compound, system, functional, remark, lowest principal static dielectric constant, middle principal value of the diagonalised static permittivity tensor, lower bound on the highest principal static permittivity
rutile TiO2 with 1 La for Ti and 1 Cl for O in 16 formula units, "lowest arrangement found, stress-free, space group Cm, the ideal rutile cell's axes a ≤ b, single domain at 0 K and fixed strain", r2SCAN+rVV10 with PBEsol's Born charges and ε∞, "this method missed its lab check; the rutile cell can't hold a distortion that may lower it; a very soft mode makes the permittivity uncertain along one axis; functionals disagree on whether it's polar; the cell is polar, so this may be a frozen ferroelectric's response; its symmetry isn't settled; undoped rutile TiO2 comes out much too soft", 37.0, 107, 200